First-principles data

A neutral vacant Nb site (next to 4 As and 2 P) in orthorhombic TaNb3AsP3 (Pmm2) (supercell size: 32 atoms, reference: pure elements) was studied in PBE, where its formation enthalpy equals 3.62 eV.
A neutral vacant Li site (next to 4 Ag and 4 Li) in cubic Li2AgAl (F-43m) (supercell size: 32 atoms, reference: pure elements) was studied in LDA (remark: doubtful: it includes the strain energy of another functional's geometry), where its formation enthalpy equals 1.60 eV.
A neutral Sn antisite on the Si site in tetragonal SnSiGe2 (P-4m2) (supercell size: 32 atoms, reference: pure elements) was studied in MACE-MPA-0 (machine-learned potential), where its formation enthalpy equals -0.11 eV.
A neutral H interstitial in cubic WO3 (Pm-3m) (32-atom supercell, W-rich conditions) was studied in PBE (remark: doubtful: it includes the strain energy of another functional's geometry), where its formation enthalpy equals 2.49 eV.